Simulation summary

According to DFT (PBEsol), Ba3B2As4 [P212121] has an electron effective mass of 0.70 mₑ.

According to optB88-vdW, NaYZr2O6 [Fm-3m] has an electron effective mass of 0.52 mₑ.